Computed values

Formula	Symmetry	Case	Functional	Remark	Surface energy [J/m²]
MnIr5	P2/m	(111) surface	DFT-r2SCAN	-	2.4
Zr5Ir3	P6122	(11-20) surface	DFT-r2SCAN	-	2.0
MgF2	Pa-3	(201) surface	r2SCAN+rVV10	-	1.0
(331)-oriented Heusler Ir2MnGa surface	-	-	DFT-r2SCAN	-	2.3
(100)-oriented Ca1 Ge1 La2 O6 surface	P21/c	-	DFT-r2SCAN	-	1.1
Ca2LaIr	Cmcm	(041) surface	r2SCAN+rVV10	-	0.7
(310)-oriented B2 Ta3 surface	P4/mbm	-	DFT-PBEsol	-	3.8
(101)-oriented Bi1 Sn2 Sr5 surface	I4/mcm	-	DFT-r2SCAN	perhaps lowered by a distortion	0.6
(110)-oriented Co1 O2 Sr1 surface	Cmcm	-	DFT-r2SCAN	-	0.8
(012)-oriented Ag7 Ba8 F8 Sn1 Te8 surface	F222	-	r2SCAN+rVV10	-	0.5
(0001)-oriented Ge1 Mo1 O2 surface	R-3m	-	DFT-r2SCAN	-	0.8
(10-17)-oriented Bi2 Sb2 Se3 Te3 surface	R3m	-	r2SCAN+rVV10	-	0.5
(110)-oriented full-Heusler ScPd2Sn surface	-	-	DFT-r2SCAN	-	1.2
MnGaAl2	I4/mmm	(112) surface	DFT-r2SCAN	-	0.9
(11-1)-oriented Ag2 In2 S1 Te3 surface	C2	-	r2SCAN+rVV10	-	0.4
(210)-oriented Pd6 Se1 surface	Pnma	-	DFT-r2SCAN	-	0.9
(21-31)-oriented Ca1 Ni5 surface	P6/mmm	spin-paired calculation	DFT-r2SCAN	-	2.0
(11-24)-oriented Al1 Sc1 Y1 surface	P63/mmc	-	DFT-r2SCAN	-	1.2
(10-1)-oriented Bi1 S6 Y3 surface	P21/m	-	r2SCAN+rVV10	-	0.6
TiSiO4 (titanium orthosilicate)	F-43m	(210) slab	DFT-r2SCAN	may be polar	1.5
(11-24)-oriented Be1 Si1 Zr1 surface	P63/mmc	-	DFT-PBEsol	-	2.4
Ba2Nd2Fe4O11	Cmmm	(201) surface	DFT-r2SCAN	-	1.2
(31-2)-oriented Cu1 Ga3 Hf2 surface	Cm	-	DFT-r2SCAN	-	1.7
(010)-oriented Ag2 S2 Se1 Si1 surface	Imm2	-	r2SCAN+rVV10	-	0.4
BaSrAu2Bi2	P-3m1	(10-13) surface	r2SCAN+rVV10	-	0.7
(100)-oriented C27 Si26 Sn1 surface	F-43m	-	DFT-r2SCAN	may be polar	3.4
ThCoC2	Amm2	(100) surface, no spin	DFT-r2SCAN	-	2.1
Zr2TcAl3	P63/mmc	(11-20) surface	DFT-r2SCAN	-	2.0
(20-21)-oriented Cu2 In1 Mg6 surface	P-62m	-	DFT-r2SCAN	perhaps lowered by a distortion	0.7
RhGe (rhodium monogermanide)	Pnma	(011) slab	DFT-r2SCAN	-	1.3
kotulskite (PdTe)	P63/mmc	(20-21) surface	DFT-PBEsol	-	0.6
(102)-oriented Sb1 Sc1 Zr2 surface	P42/mmc	-	r2SCAN+rVV10	-	1.5